Compound & Symmetry & Case & Theory & Result \\
\hline
CsHgI$_2$Br & Pbam & non-spin-polarized & r2SCAN+rVV10 & calculated band gap 0.5 eV \\
Na$_2$NiTi$_5$O$_{12}$ & Pm & - & r2SCAN+rVV10 & average volume per atom 12 Å³/atom \\
Gd$_2$CO & R-3m & - & r²SCAN & ρ 8.89 g/cm3; formation energy with respect to competing phases 17 meV/atom; energy of cohesion 6.43 eV atom⁻¹; DOS at E$_F$ 0.07 per eV per atom \\
MgCrAs & P4/nmm & - & r²SCAN & ρ 4.74 g/cm3; formation energy with respect to competing phases 63 meV/atom; energy of cohesion 3.16 eV atom⁻¹; DOS at E$_F$ 0.01 per eV per atom \\